Q: What does r2SCAN on HSE06 geometries give for Pt at the Hf position (Pt_Hf) in ordered Hf₀.₅Zr₀.₅O₂ [#7] (polar orthorhombic phase, Hf and Zr in alternate (001) planes, charge +1, spin 1/2, about C1 symmetry, nucleus: Zr with 7 O at 2.01 to 2.38 Å, 2.38 Å from the atom with the most spin) (remark: hardly checked against measurements for such a metal; the isotropic part lacks core polarization; in a test radical the isotropic part was over 25% off the all-electron value)?
A: The ⁹¹Zr anisotropic hyperfine coupling constant b (A∥ = a + 2b) is 0.27 MHz.

Q: What does DD-PBE0 on HSE06 geometries give for Ti at the Zr position next to an O self-interstitial (Ti_Zr–Oᵢ) in monoclinic ZrO₂ [#14] (charge -1, spin 1/2, about C1 symmetry, nucleus: Zr with 7 O at 2.06 to 2.28 Å, 3.2 Å from the atom with the most spin) (remark: this charge is never the stable one; the isotropic part lacks core polarization)?
A: The ⁹¹Zr anisotropic hyperfine coupling constant b (A∥ = a + 2b) is 0.23 MHz.